First-principles data

BaAl2Ge2 (I4/mmm, tetragonal), (100) surface plane, film thickness 6.4 Å by vdW-DF2 => work function Φ 4.0 eV
ScZrSi (P4/nmm) by vdW-DF3-opt2 => near-Fermi-level density of states (DOS, window half-width ≈ 0.4 eV) 0.810 states/eV per atom
Mo2AsP2 (Cm) by PBEsol => atomic volume 16 Å³/atom
CuAu3Ag6 (C2, monoclinic) by PBEsol => alloy formation enthalpy from the Immm parent compounds Au2Ag3 and Cu2Ag3 2.925 meV/atom